{"compound": "trigonal Cd4Se3Te", "space_group": "P3m1", "system": "+3% [0001] uniaxial strain", "method": "r²SCAN", "mean transverse strain [%]": -0.902}
{"compound": "trigonal As6Ga5In", "space_group": "P3m1", "system": "-2% [0001] uniaxial strain", "method": "GGA-PBEsol", "mean transverse strain [%]": 0.338}